GaMe3 adsorbed on hydroxylated MgO(111), with 13.1 bridging OH per nm², molecularly adsorbed at 1.09 per nm² by HSE06-D3//r2SCAN+rVV10 (remark: not checked against measurements) -> adsorption energy (negative if bound) -1.25 eV
tantalum(V) nitride (Ta3N5) in Cmcm, potassium on the tantalum site (K(Ta)), site 8f (6 N, ⟨d⟩ = 2.09 Å), chemical potentials of the pure elements by r2SCAN with HSE06 band edges (remark: not converged with the cell's size; not checked against measurements) -> defect formation energy with E_F halfway between the VBM and CBM 7.23 eV, most stable charge state with the Fermi level at midgap 2 e
4H-SiC(0001), with one OH on each top Si atom, reaction O-H* + InMe3 → O-InMe2* + CH4 (first ligand exchange), 0.98 nm² surface cell by transition-state theory on r2SCAN+rVV10 (remark: this method missed its lab check on barriers; on the hexagonally stacked one of this polytype's two terraces) -> log10 of the rate constant (s⁻¹) for reaction from the adsorbed state at 300 °C 8.7, log10 of the rate constant (s⁻¹) for reaction from the adsorbed state at 400 °C 9.2
unmodified NiAl (110) surface, ordered monolayer of the thiol C6H5F9S (R-SH → RS* + ½ H2, R = 1H,1H,2H,2H-perfluorohexyl), molecules packed at 2.89 per nm², 1 to a cell by optB88-vdW on rev-vdW-DF2 geometries (remark: not checked against measurements) -> per-molecule reaction energy ΔE_r (from the uncoated surface and gaseous reactant, ΔE_r < 0 favorable) -1.74 eV
excess carbon atom in a-WN, in one cell, at the highest saddle of the easiest endless path, with nearby atoms N 1.81, W 2.02, W 2.06, W 2.08, W 2.14, W 2.28 Å away by r2SCAN (remark: a learned potential made the glass) -> net Bader charge of the carbon atom -1.21 e, approximate partial atomic volume of carbon 9.8 Å3, displacement of the most displaced host atom (W) 0.34 Å
purple plague (AuAl2) in Fm-3m, Br at a vacancy trap on the Au sublattice, Br coordinated by 8 Al, vacancy formation energy included, Br from HBr releasing H2, removed Au referenced to elemental Au by RPBE on rescaled r2SCAN geometries (remark: not checked against measurements) -> dissolution energy neglecting zero-point vibrations 3.65 eV, energy of dissolution (r2SCAN ZPVE included) 3.64 eV
SiMe2(NMe2)2 adsorbed on hydroxylated wurtzite ZnO(0001), with 5.6 bridging OH per nm², molecularly adsorbed at 0.92 per nm² by r2SCAN+rVV10 (remark: not checked against measurements; the slab has an unscreened polarization field; a bond of the surface opens) -> adsorption energy (negative if bound) -1.45 eV
Si(111), with one F on each top Si atom, after adsorbing 6.9 F per nm², reaction HF(g) → F(surface) + 1/2 H2(g), 1.15 nm² cell by HSE06//r2SCAN+rVV10 (remark: r2SCAN+rVV10 missed its lab check on metals; a rebuilt layer, which a real surface needn't reach) -> mean energy change of the reaction on going from zero to this coverage -0.87 eV
wurtzite AlN in P63mc, Li on Al's site next to a vacancy of N, charge 0, spin 1/2, about Cs symmetry, nucleus: N with 4 Al at 1.85 to 1.91 Å, 1.85 Å from the atom with the most spin, mean of 2 alike, the lower in isotropic coupling's size of 2 such by HSE06 -> isotropic ¹⁴N hfcc 5.54 MHz, ¹⁴N dipolar HFCC A_dip (A∥ = A_iso + 2A_dip) 1.49 MHz, C_Q(¹⁴N) 0.47 MHz, electric field gradient asymmetry parameter 0.20, atomic spin population (Voronoi partitioning) 0.027 electrons, local s-channel spin population (PAW-sphere projection) 0.002 electrons
the reaction acac* + CH3OH* → Hacac* + CH3O* on Rh(100), Hacac: acetylacetone (enol), acac: acetylacetonate by optB88-vdW//rev-vdW-DF2 (remark: not checked against measurements) -> energy of reaction with all species adsorbed separately -0.37 eV
BCl3 adsorbed on bare monoclinic ZrO2(001), coverage 0.93 per nm², reacted: split into BCl2 (on O and Zr) and Cl (on Zr), 1 B-Cl bond opened by r2SCAN+rVV10 (remark: not checked against measurements; the surface is metastable, as it has a lower form; other products may be lower) -> reactive adsorption energy relative to the gas-phase molecule (negative = exothermic) -4.60 eV
abstraction Ti(CH3)Cl3(g) + H(g) → Ti(CH2)Cl3(g) + H2(g) by PBE0-D3(BJ)//ωB97X-D3(BJ) (remark: the same calculation in ωB97M-V missed its lab check on transition metals' reaction enthalpies) -> reaction enthalpy ΔH_r (298 K) -12.2 kJ/mol
chemisorbed P on ferromagnetic Ni(100), P at its most stable site, 1.8 atoms/nm² by rev-vdW-DF2 -> wavenumber ν̃ of the lowest of three localised phosphorus vibrations in a static lattice 273 1/cm, vibrational wavenumber of P in the frozen host (intermediate mode of three) 276 1/cm, highest of the three vibrational frequencies of P (host atoms fixed) 292 1/cm
reaction TaH3Cp2(g) + Si2Cl6(g) + 19/6 H2(g) → TaSi2(s) + 10/3 CH3CCH(g) + 6 HCl(g) by ωB97M-V with measured sublimation enthalpies and rev-vdW-DF2's formation energy of the solid (remark: this method missed its lab check) -> Δ_rH(298 K) 7.77 eV
the reaction HCl* → Cl* + H* on Si-terminated NiSi2(111) precovered with 10.4 Si per nm², 1.15 nm² cell by harmonic transition-state theory on RPBE//rev-vdW-DF2 -> log10 k_fwd (s⁻¹) at 200 °C 11.2, log10 k_fwd (s⁻¹) at 300 °C 11.4, log10 k_fwd (s⁻¹) at 400 °C 11.6, common logarithm of the rate constant of the back reaction in s⁻¹ per site, at 300 °C and unit coverages -2.1, log10 γ at 300 °C, γ = reaction probability per gas-surface collision -2.7
amorphous In-Zn oxide (In:Zn = 1:5), mean spectrum of 48 random O atoms, defect-free, 1 eV broadening, energy scale calibrated to ZnO's measured peak by r2SCAN with half a core hole (remark: such values missed their lab check; a learned potential made the glass) -> oxygen K-edge XAS onset (0.25 Mb cross-section threshold) 531.59 eV, absorption-weighted mean photon energy ⟨E⟩ at the O K edge from 528 to 548 eV 538.77 eV, energy of the absorption maximum in the single-peaked O K-edge spectrum 537.3 eV
otherwise H-terminated diamond (110) surface, reaction Cl* + H* → HCl(g) (recombinative desorption) at two bonded surface atoms (C-Cl and C-H), surface cell area 1.07 nm² by r2SCAN+rVV10 (remark: the saddle may be that of another motion) -> ZPVE correction to the activation barrier -0.23 eV
H–I bond scission in adsorbed HI to give adatoms on chlorine-precovered Ir(111) (7.8 Cl atoms/nm²), 1.03 nm² surface supercell by RPBE//rev-vdW-DF2 (remark: not checked against measurements; the layer rearranges into a higher form than its reference, and a lower one may exist; the search may have missed a lower arrangement of the layer) -> energy of reaction with all species adsorbed separately -0.70 eV
Ta in Im-3m, Sc on Ta's site at the ⟨100⟩ edge dislocation, Burgers vector ⟨100⟩, line along ⟨011⟩, glide plane (011), one defect per 9.3 Å of line by PBEsol (remark: the same calculation in r2SCAN missed its lab check) -> dislocation binding energy E_b (E_b > 0 means attraction) 1.43 eV
m-hafnium oxide, complex formed by tungsten on the hafnium site and aluminum on the hafnium site (W(Hf)–Al(Hf)), charge 0, spin 1/2, about C1 symmetry, nucleus: W with 7 O at 1.93 to 2.20 Å, part of the defect and with the most spin by DD-PBE0 on HSE06 geometries (remark: transition-metal guests' couplings missed their lab check; the orbital term is left out, and may be large; the isotropic part lacks core polarization) -> b(¹⁸³W) (hyperfine tensor with A∥ = a + 2b) 36.8 MHz
interstitial H near the interface of pseudomorphic Si on Si0.75Ge0.25(001), 6.8 Å into the Si from interface 1, bonded to 2 Si at charge +1, bonded to 1 Si at charge -1 by TASK (remark: one site in one model; its depth differs with its charge; the same calculation in HSE06 missed its lab check) -> Hubbard U of the defect level, U_eff, with q = 0 as the middle charge state -0.12 eV
gaseous CaBr, name: calcium monobromide by binary-encounter-Bethe (BEB) theory on G0W0 levels//ωB97X-D3(BJ) (remark: not checked against measurements) -> rate coefficient for ionization by electron impact (Maxwell–Boltzmann distribution, k_BT_e = 2 eV) 2.3e-15 m³/s, rate coefficient for ionization by electron impact (Maxwell–Boltzmann distribution, k_BT_e = 3 eV) 9.6e-15 m³/s, rate coefficient for ionization by electron impact (Maxwell–Boltzmann distribution, k_BT_e = 5 eV) 3.6e-14 m³/s, rate coefficient for ionization by electron impact (Maxwell–Boltzmann distribution, k_BT_e = 10 eV) 1.1e-13 m³/s
amorphous mixed oxide of indium, gallium and zinc in the atomic proportions 1:4:1, In atom (with a share of the trapped electrons; neighbours O at 2.21, 2.22, 2.24 and 2.29 Å; nearest metal Ga at 2.71 Å; 1.19 Å from the defect) at an O vacancy (charge 0; the missing O was bonded to 1 In and 2 Ga; nearest metals In at 1.2 Å, Ga at 1.6 Å, Ga at 3.2 Å, Ga at 3.3 Å and Ga at 3.4 Å) by HSE06 ΔSCF on r2SCAN geometries (remark: not checked against measurements; a learned potential made the glass; includes a lasting rearrangement of the glass) -> XPS chemical shift ΔE_b of the In 3d level relative to its mean in the defect-free film -0.40 eV
the gas-phase oxygen transfer Mo(CH2CHCHCH2)2 + N2O → MoO(CH2CHCHCH2)2 + N2 by PBE0-D3(BJ)//ωB97X-D3(BJ) (remark: the same calculation in ωB97M-V missed its lab check on activation energies; a far lower saddle may exist) -> activation enthalpy at 298 K relative to the separated reactants on the singlet surface -21.1 kJ/mol
rhombohedral lanthanum aluminate, interstitial hydrogen atom (H(i)), charge -1, Ci symmetry, local vibrational mode: the 3rd highest of 3 by PBEsol at r2SCAN's lattice -> harmonic mode frequency ω (80-site supercell, Brillouin zone sampled at one point) 1010 1/cm
entrance-channel complex of the gas-phase Hf(CH3)2I2 + Al(CH3)3 → Hf(CH3)3I + Al(CH3)2I exchange reaction, spin-zero state by ωB97M-V//ωB97X-D3(BJ) (remark: not checked against measurements) -> enthalpy minus the summed enthalpies of the isolated reactants, all at 298 K -71.7 kJ/mol
amorphous InGaZnO4 with 6.9 OH/nm², band of the rock of SiH2 bonded to two O (mixed with the bend of OH bonded to Ga and Si; one mode per cell) at the reacting site after the step O-SiH2(NHtBu)* + H2O → O-SiH2(OH)* + tBuNH2 (earlier: SiH2(NHtBu)2 binds at O-H and loses NHtBu as tBuNH2), 1.2 nm² supercell by r2SCAN+rVV10 (remark: one small patch, and a learned potential made the glass; the product may have lower forms) -> contrib. of named motion to band 41 %
β-Si3N4(10-10) with 4.5 NH2 and 4.5 NH per nm², reaction N-H* + WF6 → N-WF5* + HF (first ligand exchange), 1.32 nm² cell by r2SCAN+rVV10 (remark: other bonds change too) -> saddle-point distance R(W···N) of the bond formed in the reaction 1.87 Å, saddle-point distance R(N···H) of the bond broken in the reaction 1.23 Å, saddle-point distance R(W···F) of the bond broken in the reaction 2.38 Å, lower bound on the imaginary frequency of the transition state 736 1/cm
nitrided SiO2/4H-SiC(11-20), O atom (bonded to 2 Si at 1.59 to 1.74 Å with an angle of 128°; 2.2 Å from the defect's centre; 4.0 Å into the amorphous SiO2 from the interface) at interstitial H (charge -1; 3.5 Å into the amorphous SiO2 from the interface) in a stack by PBEsol ΔSCF on HSE06 geometries (remark: atoms' shifts narrowly missed their lab check; one small model of the interface) -> O 1s binding energy shift relative to the average inside the defect-free amorphous SiO2 -2.19 eV, initial-state (IS) core-level shift ΔE_IS of O 1s, with the mean binding energy inside the defect-free amorphous SiO2 taken as zero -1.95 eV, final-state relaxation component of the oxygen 1s photoemission shift from the average line inside the amorphous SiO2 before the defect is introduced -0.24 eV
adsorbate-free β-phase Ga2O3(010), ordered monolayer of the amine C6H7N (R-NH2 → RNH2*, R = phenyl), molecules packed at 1.46 per nm², 1 to a cell by rev-vdW-DF2 (remark: this kind of calculation missed its lab check) -> height of the monolayer's topmost atom above that of the uncoated surface, excluding hydrogen atoms 4.0 Å
bond scission in Mo(C6H6)2* to give Mo(C6H6)* and C6H6* on Mo(110) with a pre-existing NH adlayer of density 9.1 nm⁻², 1.75 nm² surface supercell by rev-vdW-DF2 (remark: this method missed its lab check on clean surfaces' barriers; the layer has a lower arrangement that the search missed; the barrier may be too high, as the path starts above the reactants' lowest state; the saddle has no imaginary mode on a rigid slab; any barrier to entering the layer is left out; DFT didn't follow the whole path) -> transition-state level on the energy profile, with the gas-phase reactant as zero -0.15 eV
polar o-phase (Pca21) Hf0.5Zr0.5O2 (111) layer between two grounded Rh (111) contacts, 6 cation planes thick, ordered alloy, fcc Rh strained to fit the film, abrupt single-domain model, polarization counted from cubic fluorite, with 1/2 O removed and 1/2 N added for each outermost cation at its top interface, polarized away from the top interface by PBEsol on r2SCAN+rVV10 geometries (remark: not checked against measurements) -> out-of-plane electric field E_film (negative if opposed to the polarization P) 1.9 MV/cm